When an O atom (bonded to Mo, and to Si of the surface) of intact adsorbed MoO2Cl2 on uncovered (100) face of Si0.5Ge0.5, reconstructed into asymmetric dimers with primitive (2×2) periodicity (coverage = 0.82/nm2) is calculated with r2SCAN+rVV10 (remark: one random arrangement of the alloy; at best metastable, as a reacted form is lower), the d_O-Mo is 1.84 Å, the length of the O-Si bond to the substrate is 1.73 Å and the vertical distance above the highest heavy atom of the adsorbate-free surface is 1.0 Å.